Simulation summary

Formula & Symmetry & Case & Functional & Result \\
\hline
hexagonal CsSc$_{18}$Te$_{21}$ & P$\bar{6}$2m, No. 189 & - & r²SCAN+rVV10 & mean atomic volume 29 Å³ per atom \\
orthorhombic Al$_{9}$Mn$_{3}$Y$_{2}$ & Cmcm, No. 63 & (111) facet & r²SCAN & γ$_{surf}$ 1.5 J/m2 \\